| compound | space group | theory | energy relative to the I41/a structure [meV/atom] |
|---|---|---|---|
| HfZrO4 | P21/c | vdW-DF-cx | 52.13 |